Simulation summary

formula & symmetry & case & method & remark & result & measured \\
\hline
MoC & - & (11-20) film, about 7 Å thick, with Ge for the outermost C & PBE & - & ⟨d$_{NN}$⟩ 2.270 Å; distance between the outermost atomic planes 7.363 Å; d$_{NN}$ between a substituted site and the rest of the film 2.720 Å & - \\
ordered Ge$_{0.5}$Si$_{0.5}$O$_2$ & P2$_1$ & (001) face, 21.1 Å film & r2SCAN & - & ionization potential (IP) 8.34 eV & - \\
kesterite Ag2ZnGeS4 & I-4 & In substituting for Ge, 1 in 4 & PBEsol & doubtful & net spin magnetisation per cell 0.449 μ_B; largest single-site spin moment (m$_{max}$) 0.021 μ_B & - \\
TiCrO4 & Pmn21 & (100) surface, 5.8 Å film & r2SCAN & - & magnetic moment 0.33 μB/atom & - \\
Al4As3P & P-43m & neutral P vacancy, 32-atom cell, from the pure elements & TPSS & doubtful: it includes the strain energy of another functional's geometry & energy of formation 4.60 eV & - \\
vacancy-ordered double perovskite HfCs$_2$Cl$_6$ & - & (111) face, 5.9 Å film & PBEsol & - & ⟨d$_{NN}$⟩ 2.688 Å; slab thickness between the outermost nuclei 2.815 Å; shortest interatomic distance 2.449 Å & - \\
Al2BAs3 & P3m1 & Si substituting for B (site 2 of 2), 1 in 6 & r2SCAN & - & ΔE$_{sub}$ -0.72 eV & - \\
PtTaSi$_2$ & Pmn2$_1$ & (100) face, 5.2 Å film & revPBE & - & average DOS within approximately ±0.2 eV of the Fermi level 0.518 states/eV per atom & - \\
ReMoSe$_4$ & Cm & nanosheet, 2 layers & PBE+D3(BJ) & - & energy of cleavage 0.61 J/m² & - \\
gray tin (Sn) & - & - & PBEsol & doubtful & average DOS within approximately ±0.2 eV of the Fermi level 0.092 states/eV per atom & - \\
chalcopyrite MgSiP2 & I-42d & - & r2SCAN & - & elastic stiffness c44 57.47 GPa; polycrystalline Poisson's ratio ν (Hill average) 0.293; longitudinal wave speed c$_L$ in a polycrystal 7.580 km/s; speed of sound (shear waves, polycrystal) 4.101 km/s; Debye characteristic temperature from elastic data 495.7 K & - \\
ordered Zr$_{0.5}$Ti$_{0.5}$PtSi & Pmn2$_1$ & - & r2SCAN & - & unit-cell edge length a 3.856 Å; lattice constant b 6.505 Å; lattice parameter c 7.460 Å; D$_{calc}$ 10.39 g/cc; ⟨d$_{NN}$⟩ 2.521 Å; shortest interatomic distance 2.423 Å & - \\
ordered Mg$_{0.4}$Cd$_{0.2}$Zn$_{0.4}$O & Cm & neutral magnesium vacancy (site 2 of 2), 30-atom cell, from the pure elements & PBEsol & - & energy of formation 8.35 eV & - \\
ZrHf$_2$CN$_2$ & P$\bar{3}$m1 & (10$\bar{1}$0) face, 11.3 Å film & PBE & - & average DOS within approximately ±0.2 eV of the Fermi level 0.282 states/eV per atom & - \\
GaAlO$_3$ & R3c & - & LDA & - & unit-cell edge length a 4.850 Å; lattice parameter c 13.09 Å; D$_{calc}$ 5.408 g/cc; ⟨d$_{NN}$⟩ 1.870 Å; mean Ga–neighbor distance (6 nearest neighbors) 1.987 Å & - \\
MgZn3S4 & P3m1 & (11-20) surface, 9.6 Å film & PBEsol & - & electron affinity (EA) 3.44 eV & - \\
PtHfSi & F$\bar{4}$3m & (110) face, 4.3 Å film & PBE & doubtful: the gap is so narrow that the bands may be crossed or inverted & calculated VBM–CBM gap 0.13 eV & - \\
ordered Hf$_{0.5}$Zr$_{0.5}$SnS$_2$Se$_2$ & P3m1 & - & rev-vdW-DF2 & - & unit-cell edge length a 3.742 Å; lattice parameter c 24.27 Å & - \\
La$_2$OS$_2$ & Pnma & - & vdW-DF-cx & - & calculated VBM–CBM gap 1.97 eV & - \\
ordered PtGe$_{0.5}$Si$_{0.5}$ & Pmn2$_1$ & (100) face, 7.3 Å film & PBE & - & ⟨d$_{NN}$⟩ 2.420 Å; slab thickness between the outermost nuclei 5.907 Å; shortest interatomic distance 2.357 Å & - \\
BiSrO$_2$I & Cmcm & (100) face, 5.9 Å film & PBE & - & electron affinity (EA) 3.57 eV & - \\
NiCoB$_2$ & Amm2 & - & PBE & - & average DOS within approximately ±0.2 eV of the Fermi level 0.516 states/eV per atom; Fermi velocity averaged over the Fermi surface 3.358 10⁵ m/s & - \\
Al$_3$ScO$_6$ & R3 & neutral aluminum vacancy (site 3 of 3), 40-atom cell, from the pure elements & LDA & doubtful: it includes the strain energy of another functional's geometry & energy of formation 12.47 eV & - \\
BiRbO$_2$ & C2/c & (001) face, 5.0 Å film & HSE06 & - & electron affinity (EA) 1.65 eV & - \\
Au$_3$PtSr$_4$As$_4$ & P6$_3$/mmc & - & PBE & - & average DOS within approximately ±0.4 eV of the Fermi level 0.178 states/eV per atom & - \\
Al$_3$In$_3$AuCuCo$_2$ & Pm & - & PET-OMat-S (machine-learned potential) & - & shear modulus (VRH average) 41.20 GPa; polycrystalline Young's modulus (Hill) 108.1 GPa; Γ-point frequency of the computational cell's topmost phonon branch 345.1 cm⁻¹; Co$_2$Au$_2$In$_3$Al$_3$–Co$_2$Cu$_2$In$_3$Al$_3$ mixing energy (Pm endmembers as reference) 21.14 meV per atom & - \\
wurtzite BeO & - & (11$\bar{2}$0) face, 5.4 Å film & SCAN & - & electron affinity (EA) 1.11 eV & BeO (P63mc): electron affinity = 1.5 eV \\
ordered Hf$_{0.25}$Ti$_{0.25}$Zr$_{0.5}$O$_2$ & C222 & antimony at the zirconium position, 1 in 6 & PBE & - & calculated widest DOS gap near the Fermi level E$_F$ 2.476 eV; calculated electronic gap between occupied and empty levels 0.203 eV & - \\
Sn$_3$HfSe$_8$ & P2/m & sulfur at the selenium position (site 3 of 4), 1 in 16 & PBE & doubtful: it includes the strain energy of another functional's geometry & ΔE$_{sub}$ -0.01 eV & - \\
ordered Si$_{0.5}$Ge$_{0.5}$ & P$\bar{6}$m2 & indium at the silicon position, 1 in 18 & RPBE & - & calculated widest DOS gap near the Fermi level E$_F$ 0.230 eV; calculated electronic gap between occupied and empty levels 0.000 eV & Si0.5Ge0.5 (alloy, amorphous): optical gap = 1.43 eV (film, hydrogenated a-Si,Ge:H, about 50 at.% Ge, magnetron sputtered, Tauc plot) \\
MgAgAs-type PtTiGe & - & aluminum at the germanium position, 1 in 8 & LDA & doubtful: it includes the strain energy of another functional's geometry & ΔE$_{sub}$ 0.43 eV & - \\
CdPbTe$_2$ & R$\bar{3}$m & aluminum at the lead position, 25% Al & PBEsol & - & average DOS within approximately ±0.4 eV of the Fermi level 0.196 states/eV per atom & - \\